Crystal	Space group	Case	Functional	Remark	Conduction-band effective mass [m₀]
Bi2Li2O2SSe	#99	-	DFT (LDA)	-	0.24
C4H8Cl2N8Zn	P21/c	-	HSE06+D3(BJ)	doubtful	2.57
C6H6IP	#11	pressurized to 1 GPa	r²SCAN+D3(BJ)	-	1.13
C10H16N2O2	P-1	at 1 GPa	rVV10	-	2.20
AlIn2As3	#44	-	DFT-PBEsol	doubtful: the gap is so narrow that the bands may be inverted	0.02
InScNa2Cl6	#146	uniaxial strain ∥ [1-100]: +1.5%	DFT-r2SCAN	doubtful	5.43
GaVO4	C2/m	-	DFT-r2SCAN	doubtful	1.86
InAl7As7P	Cm	+1.5% biaxial strain in the (100) plane	DFT-r2SCAN	doubtful	0.33
zircon-type ytterbium orthoarsenate	-	uniaxial strain ∥ [001]: +1.5%	DFT-r2SCAN	-	0.44
Li10SiP2Se12	P42mc	+1% uniaxial strain along [100]	r²SCAN+D3(BJ)	-	0.46
Cs8SeSTe2	#10	-	DFT-HSE06	-	0.34
PbCd2Se3	P21/m	-	DFT-PBEsol	doubtful: the gap is so narrow that the bands may be inverted	0.16
Ti4Sn3SrO12	#38	uniaxial strain ∥ [010]: -0.5%	SG4	doubtful	1.24
C9H5N	P-1	-0.75% biaxial strain in the (001) plane	r²SCAN+rVV10	doubtful	1.30
Ga2STe2	#44	-	DFT-PBEsol	-	0.29
ZnMg5STe5	#156	-	DFT-r2SCAN	-	0.20
C3I3P3	#167	pressurized to 3 GPa	SOGGA	-	0.52
NaScO2	R-3m	-	mTASK	-	0.63
Mo3S4Se2	#8	biaxially strained by +3% in the (001) plane	GFN1-xTB (tight binding)	doubtful: it relaxed to a cell whose proportions differ from the given one's by over 8%	0.85
Ag2SiSeTe2	Cmc21	+1.6% biaxial strain in the (100) plane, other dimensions held	DFT-r2SCAN	-	0.12
C4H12I4N2	#2	-	r²SCAN+rVV10	doubtful	1.26
CdGeBr4	#12	-	DFT (LDA)	-	0.43
TiZr3O8	#215	-	DFT-HSE06	doubtful	2.50
CCl3F3Pb	#12	-	r²SCAN+D3(BJ)	-	1.71
CsScSe2O8	#164	lattice parameters set to ScTlSe2O8 values	MS2	-	0.62
PbSrH2O2ClBr	#156	+1.6% uniaxial deformation along [11-20], cell otherwise fixed	DFT (LDA)	-	0.45
LuBiC3N6	R3	+1% biaxial strain in the (0001) plane	DFT-PBEsol	-	1.21
Cd6S2SeTe3	Cm	-1% biaxial strain in the (001) plane	AM05	-	0.07
Mg7S5Se2	#166	-	DFT-PBEsol	-	0.32
Ca2C3	#58	-	DFT-PBEsol	-	0.70
Al2SSe2	#9	uniaxial strain ∥ [001]: +0.5%	DFT-PBEsol	-	0.22
PdNaCsSi2	#187	-	DFT-r2SCAN	-	0.34